DFT results

1. TaN [P-6m2], free-standing 0.72 nm thick (0001) film, 5 atomic layers, both faces Ta-terminated, with 6.7 O atoms/nm² adsorbed in an ordered layer on the top face, 300 K, current along [11-20]: PBEsol + non-self-consistent spin-orbit coupling on rescaled r2SCAN geometries (remark: not checked against measurements; a slightly lower magnetic state may exist) ballistic conductance per unit width at E − E_F = -0.2 eV 8.05 G₀/nm, ballistic conductance per unit width at E − E_F = -0.1 eV 7.79 G₀/nm, ballistic conductance per unit width at E − E_F = +0.1 eV 6.46 G₀/nm, ballistic conductance per unit width at E − E_F = +0.2 eV 5.28 G₀/nm
2. vacancy-compensated Be-doped Pca2₁ HfO2, Be on 3.12% of cation sites and vacancies on 1.56% of O sites, one Hf31BeO63 quasi-random supercell as a single-domain (111) film, equibiaxial strain of +2%, Voigt axes set with 1 on the long axis and 3 on the polarization vector counted from the fluorite structure: r²SCAN (remark: not checked against measurements) d33,eff of a clamped film along the film normal -0.19 pm/V
3. gas-phase reaction InHI2 → InHI + I: a collision-limit estimate on ωB97M-V//PBE0-D3(BJ) (remark: not checked against measurements) log10(k∞,max/s⁻¹) at 200 °C -12.5, log10(k∞,max/s⁻¹) at 300 °C -7.4, log10(k∞,max/s⁻¹) at 400 °C -3.8
4. a-In–Ga–Zn–O with cation ratio In:Ga:Zn = 1:1:2, O atom (bonded to 2 Ga and 1 Zn; 2.98 Å from the defect) at interstitial H (charge -1; as a hydroxyl; nearest metals Ga at 2.3 Å, Zn at 2.4 Å, Zn at 2.5 Å, Ga at 2.6 Å and In at 2.8 Å): LAK on r2SCAN geometries (remark: such values missed their lab check; a learned potential made the glass; metals trap two of the electrons, and in HSE06 such forms are almost never as stable as charge +1; includes a lasting rearrangement of the glass) ¹⁷O quadrupole coupling constant (C_Q) -4.00 MHz
5. bare Pt(111), full inhibitor layer of butanethiol (bound by BuSH → C4H9S* + ½ H2), 1.67 nm² cell, 5.4 molecules per nm²: r2SCAN+rVV10 mean S-Pt bond length to the surface 2.38 angstrom, average Bader charge on each molecule's largest adsorbed fragment -0.05 e, Δμ_z of the cell relative to the uninhibited surface, with z along the outward normal and positive meaning positive end outward 2.22 e Å
6. ClF3 precursor or reactant on an unpassivated α-Al2O3(0001) surface, undissociated, 0.73 molecules/nm²: r2SCAN+rVV10 (remark: at best metastable, as a reacted form is lower in r2SCAN+rVV10) net atoms-in-molecules (Bader) charge on the adsorbate -0.09 e, shift in the local vacuum level above the surface upon adsorption -0.37 eV
7. Si(100)-(2×1), with one NH2 and one H on each dimer, and every NH2 on the same side of the row, O atom (in H2O, which has no bond to the surface; bonded to 2 H; accepting an H bond from N, donating an H bond to N) of reacted H2O2 (split into H2O (with no bond to the surface) and O (on Si)), coverage 0.85 per nm²: PBEsol ΔSCF on r2SCAN+rVV10 geometries (remark: not checked against measurements; other products may be lower) ΔBE(O 1s) vs. O bonded to H and O in H2O2(g) -4.52 eV
8. substitutional Cl at the O site in low-density amorphous InGaZnO4 (ρ = 5.24 g/cm³), at an O site with original Zn–O bonds of 1.99 and 2.00 Å and In–O bonds of 2.05 and 2.16 Å, E_F at the CBM, referenced to ½Cl2 and ½O2: HSE06 (relaxed in HSE06) (remark: a learned potential made the glass; not checked against measurements; one site in one model; includes a lasting rearrangement of the glass) defect formation energy, q = +1 1.37 eV
9. ScCl3 + SiHCl3 → Sc(SiCl3)Cl2 + HCl (silylation, gas phase): collision-limit rate theory on PW6B95-D3(BJ)//ωB97X-D3(BJ) (remark: not checked against measurements; no saddle was found, and the real rate may be far lower; a second search found a slower path, over a saddle) log10 of an upper limit on the rate constant (cm³ molecule⁻¹ s⁻¹) at 100 °C in the high-pressure limit -29.5, log10 of an upper limit on the rate constant (cm³ molecule⁻¹ s⁻¹) at 200 °C in the high-pressure limit -25.4, log10 of an upper limit on the rate constant (cm³ molecule⁻¹ s⁻¹) at 300 °C in the high-pressure limit -22.7, log10 of an upper limit on the rate constant (cm³ molecule⁻¹ s⁻¹) at 400 °C in the high-pressure limit -20.8
10. wurtzite GaN [P63mc], Mg on Ga's site next to a vacancy of Ga, charge -1, spin 3/2, about C1 symmetry, nucleus: Ga with 4 N at 1.89 to 1.97 Å, 1.89 Å from the atom with the most spin: HSE06 ⁶⁹Ga quadrupole coupling constant 14.5 MHz, asymmetry of the EFG tensor 0.82, local spin population from Voronoi analysis -0.004 electrons, s contribution to the site's PAW-sphere spin magnetisation -0.006 electrons, l = 1 component of the spin population in the atom's PAW sphere -0.011 electrons, d-projected spin magnetization within the atom's PAW sphere 0.010 electrons
11. native cobalt oxide, modelled as wurtzite CoO(0001) with 5.7 bridging OH/nm², reaction O-H* + HfCl4 → O-HfCl3* + HCl at a full inhibitor layer of butanethiol (bound by BuSH + OH* → C4H9S* + H2O; 5.7 per nm²), less one molecule per cell,, lateral cell area 1.40 nm², under 10 Pa of gas: transition-state theory on rev-vdW-DF2//r2SCAN+rVV10 (remark: not checked against measurements; from a constrained structure, not a true saddle; the top may be a constrained point on the way into the layer; this method nearly closes the oxide's gap; with estimated vibrations) Arrhenius parameter E_a for the rate constant from the adsorbed state at 250 °C 1.01 eV, log10 of the rate constant from the adsorbed state in s⁻¹ at 250 °C 2.6, base-10 logarithm of the reactive sticking coefficient, 250 °C -9.4
12. clean W(110), tricarbonyl(trimethylenemethane)ruthenium adsorbed on a full inhibitor layer of aniline (bound by aniline → C6H6N* + ½ H2; 2.0 per nm²), less one molecule per cell,, 1.48 nm² surface unit cell: transition-state theory on optB88-vdW//r2SCAN+rVV10 (remark: not checked against measurements; the adsorbed molecule has taken so much charge that it has all but reacted; with estimated vibrations) activation energy for molecular desorption from the Arrhenius equation at 250 °C 5.42 eV, log10(k_des/s⁻¹) for molecular desorption at 150 °C -44.3, log10(k_des/s⁻¹) for molecular desorption at 250 °C -31.9, log10(k_des/s⁻¹) for molecular desorption at 350 °C -23.5
13. the reaction Mo(N(CH3)2)* + O* → Mo(CH3NCH2)* + OH* on Mo(111): rev-vdW-DF2 (remark: this method puts whole depositions too far uphill) surface reaction energy ΔE, each adsorbate in its own cell 0.60 eV
14. Se(SiMe3)2 adsorbed on bare Cu(111), undissociated, 0.67 molecules/nm²: rev-vdW-DF2 (remark: at best metastable, as a reacted form is lower in r2SCAN+rVV10) minimum Se-Cu distance between adsorbate Se and surface Cu 2.62 angstrom
15. clean Rh(111), N atom (in C8H24N4Ta; bonded to 2 C and Ta; N-C 1.44 Å, N-Ta 2.06 Å) of reacted Ta(NMe2)5 (split into C8H24N4Ta (on Rh) and C2H6N (on Rh)), coverage 1.01 × 10¹⁴ cm⁻²: RPBE ΔSCF on r2SCAN+rVV10 geometries (remark: not checked against measurements; other products may be lower; the hole is probably overscreened in this small cell; a charge-transfer final state, so the main line may lie higher) N 1s binding energy plus the adsorbate-free surface's work function, minus the mean 1s binding energy of the inequivalent N atoms bonded to 2 C and Ta in gas-phase Ta(NMe2)5 0.10 eV
16. otherwise H-covered 4H-SiC(0001), reaction H(g) + NH2* → NH* + H2(g) (abstraction by a radical) at a surface Si atom, a neighbouring Si bears H, 0.98 nm² cell: rev-vdW-DF2//r2SCAN+rVV10 (remark: not checked against measurements) energy change on going from the separated reactants to the separated products 0.25 eV